Computed values

HSE06 predicts that rubidium samarium erbium sulfide (Rb3Sm2ErS6) in C2/m (remark: 4f levels left out) has a calculated band gap of 3.16 eV.

r²SCAN predicts that Sr4Au2O in I4/mmm has a Bader volume averaged over Sr sites of 21.1 Å³, a Bader volume averaged over Au sites of 49.2 Å³ and a Bader volume averaged over O sites of 17.0 Å³.